DFT results

At the r²SCAN level, rhombohedral palladium aluminum silicide (PdAl4Si) (R-3m, #166) shows a wavelength of the reflectance dip of 560 nm and a dip reflectance of 53 %. According to r²SCAN+rVV10, rhombohedral zinc nickel telluride (ZnNiTe) (R3m, #160) has a wavelength of the reflectance dip of 430 nm and a dip reflectance of 29 %. According to r²SCAN, tetragonal Sr-Mg-In compound SrMg2In2 (I4/mmm, #139) has a wavelength of the reflectance dip of 470 nm and a dip reflectance of 41 %. According to r²SCAN, YRu4Sb12 (Im-3) has a wavelength of the reflectance dip of 630 nm and a dip reflectance of 47 %. According to r²SCAN, orthorhombic Nb-Rh-Au compound Nb2RhAu2 (Immm, #71) has a wavelength of the reflectance dip of 400 nm and a dip reflectance of 51 %. At the r²SCAN level, orthorhombic Sc-Ir-Al compound ScIrAl (Pnma, #62) shows a wavelength of the reflectance dip of 580 nm and a dip reflectance of 49 %. According to r²SCAN+rVV10, tetragonal PdCu2SiTe4 (I-42m, #121) has a wavelength of the reflectance dip of 520 nm and a dip reflectance of 21 %. According to r²SCAN, tetragonal NdB2C2 (P4/mbm, #127) has a wavelength of the reflectance dip of 510 nm and a dip reflectance of 19 %. According to r²SCAN, HfTiPd4Al2 (P-6m2) has a wavelength of the reflectance dip of 480 nm and a dip reflectance of 42 %. According to r²SCAN, trigonal Fe-Ni compound Fe2Ni (P-3m1, #164) has a wavelength of the reflectance dip of 410 nm and a dip reflectance of 52 %. According to r²SCAN, cubic Cr-Mn-Rh-Ga compound CrMnRhGa (F-43m, #216) has a wavelength of the reflectance dip of 460 nm and a dip reflectance of 39 %. At the r²SCAN level, monoclinic Sc-Pt-Cu compound Sc2Pt3Cu4 (C2/m, #12) shows a wavelength of the reflectance dip of 560 nm and a dip reflectance of 46 %. At the r²SCAN level, tetragonal Zr-Au compound ZrAu8 (I4/mmm, #139) shows a wavelength of the reflectance dip of 530 nm and a dip reflectance of 38 %. According to r²SCAN, orthorhombic Mg-Rh-Sn compound Mg3RhSn2 (Immm, #71) has a wavelength of the reflectance dip of 410 nm and a dip reflectance of 43 %. At the r²SCAN level, trigonal Zr-Ni-Ag-Al compound Zr2Ni3AgAl2 (P3m1, #156) shows a wavelength of the reflectance dip of 700 nm and a dip reflectance of 40 %. At the r²SCAN+rVV10 level, monoclinic Au2P2S6 (C2/m, #12) shows a wavelength of the reflectance dip of 460 nm and a dip reflectance of 20 %.